We ran r2SCAN meta-GGA on an O atom (bonded to 1 In and 2 Ga; 3.97 Å from the defect) at an O vacancy holding two H (charge +2; as one H on metal and a hydroxyl; the missing O was bonded to 1 In and 2 Ga; nearest metals Ga at 1.9 Å, In at 1.9 Å, Ga at 3.1 Å, Ga at 3.2 Å and Ga at 3.6 Å) in a-In–Ga–Zn–O with cation ratio In:Ga:Zn = 2:3:1 (remark: such values missed their lab check; a learned potential made the glass; includes a lasting rearrangement of the glass) and found that its quadrupole coupling C_Q of ¹⁷O is 4.39 MHz and its field-gradient asymmetry η is 0.35.
When an ordered monolayer of the thiol C11H22S (R-SH → RS* + H*, R = undec-10-enyl, H* on a surface anion) on unfunctionalized GaN(10-10) (2-molecule cell, 4.06 molecules/nm²) is calculated with rev-vdW-DF2, the number of gauche bonds in the tails is 0 per cell, the mean number of bonds to the surface is 1.5 per molecule and the mean bond length from the molecule's S to the surface's Ga is 2.42 Å.
We ran HSE06 ΔSCF on r2SCAN+rVV10 geometries on a C atom (in C12H14O3Y; bonded to H, 2 C and Y; one of 6 alike) of the adsorbed product of the step O-Y(MeCp)2* + O3 → O-Y(MeCp)(MeCpO3)* (earlier: Y(MeCp)3 binds at O-H and loses MeCp as MeCpH) on α-cristobalite SiO2(101) with 4.9 single silanols per nm² (coverage 0.61 per nm²) (remark: not checked against measurements; the product may have lower forms) and found that its core-level C 1s binding-energy shift (relative to C bonded to H, 2 C and Y in gaseous Y(MeCp)3, C-C 1.41 Å, C-Y 2.72 Å) is -0.16 eV.
When Mg on Si's site next to vanadium (V, which isn't a vacancy) on Si's site in 4H-SiC [P63mc] (4H polytype, charge -2, C1 symmetry, local vibrational mode: the 3rd highest of 4, mostly of atoms other than the defect's Mg, in a phonon gap) is calculated with r2SCAN meta-GGA, the share of the mode's kinetic energy (on a C 2.08 Å from the defect's Mg, the higher in share of 2 such) is 0.36, the share of the mode's kinetic energy (on a C 2.09 Å from the defect's Mg) is 0.14, the share of the mode's kinetic energy (on a C 2.08 Å from the defect's Mg, the lower in share of 2 such) is 0.07 and the share of the mode's kinetic energy (on the defect's Mg) is 0.06.
When B trapped at a vacancy of Ni in Ni2Al3 [P-3m1] (B next to 8 Al and 3 Ni, including the vacancy's formation, B taken from α-rhombohedral B, removed Ni referred to the pure element) is calculated with PBEsol on rescaled r2SCAN geometries (remark: not checked against measurements), the solution energy (without zero-point energy) is 2.50 eV.
When an In atom (with a share of the trapped electrons; neighbours O at 2.10, 2.21, 2.24, 2.29 and 2.37 Å; nearest metal Ga at 3.10 Å; 2.06 Å from the defect) at an O vacancy (charge 0; the missing O was bonded to 2 In and 1 Ga; nearest metals In at 1.9 Å, In at 2.1 Å, Ga at 2.2 Å, In at 3.6 Å and In at 3.6 Å) in amorphous InGaO_x (In/Ga = 2/1) is calculated with r2SCAN ΔSCF (remark: not checked against measurements; a learned potential made the glass; it may ionize in a larger cell), the core-level In 3d binding-energy shift (relative to its element's mean in the defect-free film) is -0.20 eV.
When an O atom (bonded to 2 Ga and 1 Zn; 3.58 Å from the defect) at interstitial H (charge +1; as a hydroxyl; nearest metals Ga at 2.3 Å, Zn at 2.6 Å, Zn at 2.6 Å, Ga at 3.0 Å and Zn at 3.3 Å) in amorphous GaZnO_x (Ga/Zn = 2/1) is calculated with r2SCAN meta-GGA (remark: such values missed their lab check; a learned potential made the glass), the quadrupole coupling C_Q of ¹⁷O is 4.12 MHz and the field-gradient asymmetry η is 0.44.
When an ordered monolayer of the thiol C12H23F3S (R-SH → RS* + H*, R = 12,12,12-trifluorododecyl, H* on a surface anion) on pristine α-Al<sub>2</sub>O<sub>3</sub>(0001) (3-molecule cell, 3.83 molecules/nm²) is calculated with optB88-vdW on rev-vdW-DF2 geometries (remark: this kind of calculation missed its lab check; such changes were mostly too negative; protons moved, so the layer isn't quite the equation's product; includes a rearrangement of the surface; a surface atom has sunk, which raises the work function, and another form may be as low), the change in work function on coating (the step in the vacuum level, with no band bending) is 1.92 eV.